Calculated properties

Q: What does ωB97M-V//ωB97X-D3(BJ) give for gaseous O3 (name: ozone)?
A: The O 2p share of the extra electron's orbital in the relaxed anion is 99 % and the root-mean-square radius of the extra electron's orbital in the relaxed anion is 1.1 Å.

Task: estimate the ωB97M-V//ωB97X-D3(BJ) result for gaseous PO2Br (name: bromodioxophosphorus).
Answer: O 2p share of the extra electron's orbital in the relaxed anion 31 %, P 3s share of the extra electron's orbital in the relaxed anion 22 %, Br 4p share of the extra electron's orbital in the relaxed anion 21 %, P 3p share of the extra electron's orbital in the relaxed anion 17 %, share of the extra electron's orbital in the relaxed anion that lies outside the free atoms' occupied shells 8 % and root-mean-square radius of the extra electron's orbital in the relaxed anion 1.9 Å

Task: estimate the ωB97M-V//ωB97X-D3(BJ) result for gaseous PbOF2 (name: difluorooxolead).
Answer: O 2p share of the extra electron's orbital in the relaxed anion 95 % and root-mean-square radius of the extra electron's orbital in the relaxed anion 1.0 Å

Task: estimate the ωB97M-V//ωB97X-D3(BJ) result for gaseous CuO (name: copper monoxide).
Answer: O 2p share of the extra electron's orbital in the relaxed anion 85 %, Cu 3d share of the extra electron's orbital in the relaxed anion 9 %, share of the extra electron's orbital in the relaxed anion that lies outside the free atoms' occupied shells 6 % and root-mean-square radius of the extra electron's orbital in the relaxed anion 1.2 Å

Task: estimate the ωB97M-V//ωB97X-D3(BJ) result for gaseous FeO(OH)2 (name: dihydroxooxoiron).
Answer: O 2p share of the extra electron's orbital in the relaxed anion 90 %, Fe 3d share of the extra electron's orbital in the relaxed anion 8 % and root-mean-square radius of the extra electron's orbital in the relaxed anion 1.2 Å

Task: estimate the ωB97M-V//ωB97X-D3(BJ) result for gaseous MnOCl (name: chlorooxomanganese).
Answer: O 2p share of the extra electron's orbital in the relaxed anion 82 %, Mn 3d share of the extra electron's orbital in the relaxed anion 10 %, share of the extra electron's orbital in the relaxed anion that lies outside the free atoms' occupied shells 7 % and root-mean-square radius of the extra electron's orbital in the relaxed anion 1.3 Å

Q: What does ωB97M-V//ωB97X-D3(BJ) give for gaseous AsO2H (name: hydridodioxoarsenic)?
A: The O 2p share of the extra electron's orbital in the relaxed anion is 50 %, the As 4p share of the extra electron's orbital in the relaxed anion is 24 %, the As 4s share of the extra electron's orbital in the relaxed anion is 12 %, the H 1s share of the extra electron's orbital in the relaxed anion is 9 %, the share of the extra electron's orbital in the relaxed anion that lies outside the free atoms' occupied shells is 5 % and the root-mean-square radius of the extra electron's orbital in the relaxed anion is 1.7 Å.